Computed values

compound & space group & system & method & remark & result \\
\hline
the reaction Ru(cymene)(tmm)(g) → Ru(s) + 9 C(s) + 5 CH4(g) & - & cymene: p-cymene, tmm: trimethylenemethane & RPBE//rev-vdW-DF2 & this method missed its lab check, putting depositions too far uphill & reaction energy without zero-point or thermal corrections -4.86 eV; ΔG at 200 °C with each gas at 1 bar -7.49 eV; ΔG at 300 °C with each gas at 1 bar -7.97 eV; ΔG at 400 °C with each gas at 1 bar -8.43 eV \\
free pair of neutral arsenic and yttrium atoms & - & lowest electronic state found, relative to the separated-atom limit & scalar-relativistic r2SCAN & not checked against measurements & interatomic potential energy U(r) at r = 0.3 Å 8222.4 eV; interatomic potential energy U(r) at r = 0.35 Å 5556.2 eV; interatomic potential energy U(r) at r = 0.4 Å 3848.9 eV; interatomic potential energy U(r) at r = 0.45 Å 2752.9 eV; interatomic potential energy U(r) at r = 0.5 Å 2039.5 eV; interatomic potential energy U(r) at r = 0.6 Å 1110.6 eV \\
β-Si3N4 & P63/m & Ge on Si's site & r2SCAN with HSE06 band edges & - & highest stable charge state 0.00 e; lowest value of q among the stable charge states -2 e \\
a-InGaZnO4 (cooling rate 270 K/ps) & - & O atom (bonded to 2 In and 2 Zn; 3.35 Å from the defect) at an O vacancy (charge +2; the missing O was bonded to 1 Ga and 2 Zn; nearest metals Zn at 2.2 Å, Zn at 2.4 Å, Ga at 2.5 Å, Ga at 2.7 Å and Ga at 2.7 Å) & DFT (r2SCAN) & such values missed their lab check; a learned potential made the glass; includes a lasting rearrangement of the glass; the sign means little, as η is near 1 & C_Q(¹⁷O) 3.08 MHz; electric-field-gradient (EFG) asymmetry η 0.95 \\
amorphous indium gallium zinc oxide with an atomic ratio of In:Ga:Zn = 2:2:1 & - & O atom (bonded to 1 In and 2 Ga at 1.82 to 2.24 Å), sample 2, generated by quenching, no defect introduced & LAK on r2SCAN geometries & such values missed their lab check; a learned potential made the glass & C_Q(¹⁷O) 4.20 MHz \\
wurtzite AlN with 8.33% B on the cation sublattice, the B atoms occupying only every other basal plane & - & monodomain state, Al44B4N48 cell at its equilibrium lattice parameters & DFT (LDA) & not checked against measurements & e33 1.62 C m⁻²; e31 -0.63 C m⁻²; e15 -0.29 C m⁻²; substrate-clamped piezoelectric coefficient (e31,f) -1.13 C m⁻² \\
the reaction SiCl3F* → SiCl3* + F* on Si-terminated C49-TiSi2(021) (axes a < c < b) & - & - & harmonic transition-state theory on RPBE//rev-vdW-DF2 & DFT didn't follow the whole path & log₁₀(k_−1/s⁻¹), reverse step, per site with θ = 1 for each reacting adsorbate, T = 300 °C 3.7; log₁₀ of the surface reaction probability per collision from the gas phase at 300 °C -13.6 \\
bare Cu(111) surface & - & reaction [C6H5S]* + RuO4 → [C6H5S]ORuO3* at a full inhibitor layer of benzenethiol (bound by PhSH → C6H5S* + ½ H2; 5.4 per nm²), less one molecule per cell,, 1.48 nm² supercell & r2SCAN+rVV10 & not checked against measurements & energy of the adsorbed products relative to the separated reactants -2.06 eV \\